{"formula": "Al-terminated θ-CuAl₂(001)/N-terminated TaN(0001) (WC type) coincidence interface with Co on the Cu site", "case": "on the most strongly compressed Cu site, 1.08 nm²/solute, 3:15 matched surface cells, rotated 15°, TaN strained by 0.1%/-3.7%", "xc": "r2SCAN meta-GGA", "remark": "not checked against measurements; an idealized interface, with no sites tried inside the TaN", "ΔE_seg from a substitutional site in bulk CuAl₂ (negative = attractive) [eV]": 0.30}